Computed values

r²SCAN+rVV10 + harmonic transition-state theory on rescaled r²SCAN geometries and vibrations gives interstitial sulfur diffusion in ScAl in Pm-3m (exposed to S$_2$ at 1 bar, extrapolated from infinite dilution, ignoring compound formation) (remark: not checked against measurements; the whole cell distorts at a saddle, so it may depend much on the cell's size; beyond the dilute limit, so only a formal value) a log10 permeability in atoms/(m·s) at 100 °C of 18.7, a log10 permeability in atoms/(m·s) at 400 °C of 18.2 and a log10 permeability in atoms/(m·s) at 800 °C of 18.1.

RPBE at r²SCAN's lattice gives the carbon-nitrogen pair (C$_{\mathrm{O}}$–N$_{\mathrm{O}}$) in ferroelectric orthorhombic hafnia (charge +3, at a 3-fold site of O, C1 symmetry, local vibrational mode: the 2nd highest of 2) (remark: its lab check passed, but had no case like this; the structure may be metastable in r2SCAN) an ω$_{harm}$ of 840 1/cm.

r2SCAN gives a Ga atom (bonded to 4 O; 3.29 Å from the defect) at interstitial H (charge +1; as a hydroxyl; nearest metals Zn at 2.5 Å, Ga at 2.5 Å, Zn at 2.6 Å, Zn at 2.9 Å and Zn at 3.1 Å) in a-GaZnO (Ga:Zn = 1:2) (remark: such values missed their lab check; a learned potential made the glass; the sign means little, as η is near 1) a ⁷¹Ga NMR quadrupolar coupling parameter C_Q of 5.4 MHz and an asymmetry η$_Q$ of the quadrupole coupling tensor of 0.91.

HSE06 on r²SCAN+rVV10 geometries predicts that monoclinic (P21/c) HfO2 with Y on 6.25% of the cation sites and Ta on 6.25% of the cation sites (clamped to the polar phase's (001) plane at +2% biaxial strain, in its own lowest orientation, one quasi-random Hf28Y2Ta2O64 cell) (remark: not checked against measurements) has a relative energy with respect to the ferroelectric Pca2_1 film of -87.7 meV per formula unit.

LDA gives monoclinic (P21/c) Hf0.5Zr0.5O2 with Al on 6.25% of the cation sites and H on 3.12% of the anion sites (stress-free, one quasi-random Hf15Zr15Al2O62H2 cell) (remark: not checked against measurements) a pseudocubic short-axis length of 5.069 Å, an intermediate edge length of the pseudocubic cell of 5.123 Å and a max(a$_{pc}$, b$_{pc}$, c$_{pc}$) of 5.214 Å.

LAK on r²SCAN geometries predicts that an O atom (bonded to 2 Ga and 1 Zn; 2.77 Å from the defect) (the lower in coupling of 2 such) at an O vacancy holding two H (charge 0; as two H on metals; the missing O was bonded to 1 Ga and 3 Zn; nearest metals Zn at 1.6 Å, Ga at 2.0 Å, Zn at 2.2 Å, Zn at 2.3 Å and Ga at 3.3 Å) in a-GaZnO (Ga:Zn = 1:5) (remark: such values missed their lab check; a learned potential made the glass) has a ¹⁷O quadrupolar coupling constant C_Q of 4.60 MHz.

r²SCAN+rVV10 gives the reaction TiCl4 → TiCl3* + Cl* (dissociative adsorption) on W(110) with a half-monolayer (2×1) array of O adatoms in 3-fold hollow positions (1.13 nm² supercell) (remark: not checked against measurements) an adsorption energy of the reactant before it reacts (negative values mean binding) of -1.63 eV and a reaction energy from separated reactants to product of -2.61 eV.

PBEsol on HSE06 geometries gives interstitial H next to interstitial O in cubic Y2O3 in Ia-3 (charge 0, spin 1/2, about C1 symmetry, nucleus: Y with 7 O at 2.25 to 2.36 Å, 2.25 Å from the atom with the most spin) (remark: this charge is never the stable one; the isotropic part lacks core polarization) an isotropic part of the ⁸⁹Y hyperfine tensor of 6.14 MHz and an anisotropic ⁸⁹Y hyperfine parameter b (A∥ = a + 2b) of -0.71 MHz.

RPBE//rev-vdW-DF2 gives the reaction COOH* → CO2* + H* on Al/Cu-terminated η2-CuAl(001) (axes b < c < a) an activation barrier relative to the adsorbed reactant of 1.20 eV.

optB88-vdW//rev-vdW-DF2 predicts that the reaction SiH3N(C(CH3)(NCH(CH3)2))(CH(CH3)2)* → SiH2N(C(CH3)(NCH(CH3)2))(CH(CH3)2)* + H* on Ni/Si-terminated NiSi(010) (axes b < a < c) (remark: not checked against measurements; a lower, chelated state may have been missed) has a Δ$_r$E for separately adsorbed species of -0.77 eV.

r2SCAN gives dititanium nitride in P4$_2$/mnm (anti-rutile-type structure, in tension along [001], other stresses relaxed) a tensile stress (true) at 1% extension of 4.05 GPa, a tensile stress (true) at 2.5% extension of 9.66 GPa, a tensile stress (true) at 5% extension of 17.7 GPa, a tensile stress (true) at 7.5% extension of 24.1 GPa, a tensile stress (true) at 10% extension of 28.9 GPa and a tensile stress (true) at 12.5% extension of 32.7 GPa.

PBEsol gives Ba/Nb co-substituted Pca2₁ ZrO$_2$ (Ba on 6.25% of cation sites, Nb on 12.5% of cation sites) (zero external stress, single Zr$_{26}$Nb$_4$Ba$_2$O$_{64}$ SQS cell, lowest-lying free (unconstrained) switching path found, 32-f.u. cell) (remark: not checked against measurements) a polarization switching barrier of 5.5 meV per formula unit.

r²SCAN+rVV10 predicts that one Ar atom on free-standing monolayer 1H-MoS2 with a hole of one ring (three Mo and three S columns) (remark: r2SCAN+rVV10 missed its lab check on the few such cases measured; the empty sheet may be in a higher spin state) has an adsorption energy E$_{ads}$ in the physisorbed state (negative when bound) of -0.287 eV.

HSE06 predicts that Ga on Si's site next to interstitial C in 4H-SiC in P63mc (4H polytype, charge 0, spin 1/2, on the quasi-cubic site of Si, about Cs symmetry, nucleus: C with 4 Si at 1.88 to 1.91 Å, 2.72 Å from the atom with the most spin, mean of 2 alike) has an A(¹³C) principal value (smallest in magnitude) of 42.6 MHz, a middle principal component of the carbon-13 HFC tensor (ordered by magnitude) of 42.9 MHz, a principal ¹³C hyperfine coupling constant of largest magnitude of 55.8 MHz and a core-polarization contribution to the ¹³C isotropic hyperfine coupling constant of -3.68 MHz.

r2SCAN predicts that a Ga atom (bonded to 4 O; 3.89 Å from the defect) at two interstitial H from a split H2 (charge 0; as one H on metal and a hydroxyl; the metals nearest to either H are Zn at 1.7 Å, In at 2.1 Å, Zn at 2.5 Å, Zn at 2.5 Å and In at 2.7 Å) in a-InGaZnO$_4$ obtained at a quenching rate of 270 K ps⁻¹ (remark: not checked against measurements; a learned potential made the glass; with the core hole its sign may differ) has a Ga 1s binding energy shift without final-state effects, relative to the Ga average in the defect-free film of 0.12 eV and an initial-state Ga 1s core-level binding energy shift relative to the same atom in the defect-free structure of -0.03 eV.

r²SCAN-D4//ωB97X-D3(BJ) predicts that the gas-phase abstraction Ru(C2H5)Cp(CO)2 + Br → Ru(CH3CH)Cp(CO)2 + HBr (remark: the same calculation in ωB97M-V missed its lab check on transition metals' reaction enthalpies) has a heat of reaction ΔH at 298 K of 17.4 kJ mol⁻¹.